First-principles data

When ThLiNS (R-3m, No. 166) is calculated with r2SCAN meta-GGA, the formation energy is -2.00 eV per atom.
We ran DFT (PBEsol) on Ti3TaGe2 (P-3m1) and found that its formation energy is -0.57 eV per atom.
When Al4ZnPdY2 (Amm2, No. 38) is calculated with r2SCAN meta-GGA, the formation energy is -0.65 eV per atom.
We ran DFT-LDA on AlNaNH (P6_3mc, No. 186) (remark: doubtful: it includes the strain energy of another functional's geometry) and found that its formation energy is -0.89 eV per atom.
We ran rSCAN on SnPbZnMgS4 (P2/m, No. 10) (remark: doubtful: it includes the strain energy of another functional's geometry) and found that its formation energy is -0.79 eV per atom.
We ran LDA+SOC on PtTi2 (I4/mmm, No. 139) (remark: doubtful: it includes the strain energy of another functional's geometry) and found that its formation energy is -0.70 eV per atom.
We ran DFT (PBEsol) on AgBa2P (R-3m, No. 166) and found that its formation energy is -0.60 eV per atom.
When PbSr2S4 (P2_1/m, No. 11) is calculated with DFT-LDA, the formation energy is -1.37 eV per atom.
When PdCu4As (F-43m) is calculated with r2SCAN meta-GGA, the formation energy is 0.09 eV per atom.
We ran LAK on PbGe9 (R3m, No. 160) (remark: doubtful: it includes the strain energy of another functional's geometry) and found that its formation energy is 0.11 eV per atom.
Measurements on NaN3 (R-3m) find a formation enthalpy of 21.7 kJ/mol, or 0.0562 eV/atom (298.15 K). We ran DFT-LDA on β-NaN3 and found that its formation energy is -0.32 eV per atom.
We ran SevenNet-l3i5 (machine-learned potential) on Nb3TiB4 (Cm, No. 8) and found that its formation energy is -0.81 eV per atom.
When Ta3Mo5 (Im-3m) is calculated with optB88-vdW, the formation energy is -0.16 eV per atom.
We ran BLYP on Al3RhIr2 (Cmmm, No. 65) and found that its formation energy is -1.01 eV per atom.
When Be4SeO7 (F-43m, No. 216) is calculated with r2SCAN meta-GGA, the formation energy is -2.14 eV per atom.
When InGaS2 (R-3m, No. 166) is calculated with HSE06 hybrid DFT, the formation energy is -0.47 eV per atom.